{"compound": "orthorhombic CF4", "space_group": "Cmc2_1", "system": "at p = 2 GPa", "method": "r2SCANh", "calculated VBM–CBM gap [eV]": 11.80}
{"compound": "tetragonal Al4Mo", "space_group": "I4/m", "method": "PBEsol+DMFT", "maximum long-time d-shell magnetic moment in the paramagnetic phase [μ_B]": 0.194, "maximum instantaneous local moment of a d shell [μ_B]": 1.714, "quasiparticle mass renormalisation": 1.099}
{"compound": "tetragonal RbF5", "space_group": "I4_1/amd", "system": "same cell size and shape as KF5", "method": "DFT-LDA", "calculated direct band gap [eV]": 1.144}
{"compound": "tetragonal Zn4Ag4Pd", "space_group": "I4/mmm", "method": "mBEEF", "atomic volume [Å³/atom]": 15.6}
{"compound": "trigonal Bi2CoO6", "space_group": "P-31m", "method": "LAK", "density of states within about 0.2 eV of the Fermi energy [states/eV per atom]": 0.279, "degree of spin polarisation around EF [%]": -94.06, "maximum spin magnetic moment on a single atom [μ_B]": 2.764}
{"compound": "tetragonal CrLiKO4", "space_group": "I-4", "system": "+2% isotropic strain within the (001) plane", "method": "HSE03", "remark": "doubtful", "hole effective mass (harmonic mean over directions) [mₑ]": 6.353}
{"compound": "trigonal Pd2RuFe", "space_group": "P3m1", "method": "PBEsol+DMFT", "maximum long-time d-shell magnetic moment in the paramagnetic phase [μ_B]": 1.878, "maximum instantaneous local moment of a d shell [μ_B]": 2.466}
{"compound": "trigonal MoNb2ZrS8", "space_group": "P3m1", "method": "r2SCAN+D3(BJ)", "heat of formation [eV atom⁻¹]": -1.26}